- elementary step RhCl(CO)₂* → Rh(CO)₂* + Cl* on O-covered Rh(211) with 7.5 preadsorbed O atoms per nm², 1.07 nm² cell: harmonic transition-state theory on optB88-vdW//rev-vdW-DF2 (remark: the same calculation in rev-vdW-DF2 missed its lab check on clean surfaces' barriers; the layer rearranges into a higher form than its reference, and a lower one may exist; the barrier may be too high, as the path starts above the reactants' lowest state; may be too fast, as any rise to the separated fragments isn't counted) log10 k_fwd (s⁻¹) at 200 °C 10.2, log10 k_fwd (s⁻¹) at 300 °C 10.8, log10 k_fwd (s⁻¹) at 400 °C 11.2